neodymium iridate (space group Imm2, #44) by r²SCAN → volume 12.7 Å³ per atom
Ba7SnV16O40(SeO3)8 (space group Pm) by r²SCAN → volume 14.1 Å³ per atom
AgV2F7 (space group P-1) by r²SCAN → volume 14.7 Å³ per atom
HfNb4SbSi2 (space group I4/mcm, #140) by r²SCAN → volume 17.5 Å³ per atom
V2CH2 (space group C2/m, #12) by r²SCAN → volume 9.5 Å³ per atom
CsKLi4SSe2 (space group P4/nmm, #129) by HSE → volume 22.9 Å³ per atom
Hf12Re5Os4Ag5 (space group Cmmm) by r²SCAN → volume 17.7 Å³ per atom
Al11Ga12N24Re (space group R3, #146) by r²SCAN → volume 11.0 Å³ per atom
Pd5TeTi (space group P4/mmm, #123) by r²SCAN → volume 17.1 Å³ per atom
BaAl2As2 (space group P63/mmc) by r2SCAN+rVV10 → volume 26.1 Å³ per atom
KGd3O2NI3 (space group C2/m) by HSEsol → volume 26.2 Å³ per atom
Fe3Na3O12Te2 (space group Ia-3d, #230) by r2SCAN+U → volume 12.3 Å³ per atom